With rev-vdW-DF2, we obtain for AlH3 adsorbed on the Al/Co-terminated CoAl(110) surface a d(Al_ads–Co_surf), shortest of 2.34 Å, a shortest bond between an Al atom of the adsorbate and an Al atom of the surface of 2.81 Å, a d(H_ads–Co_surf), shortest of 1.53 Å and a maximum Al–H bond distance in the adsorbate of 1.99 Å.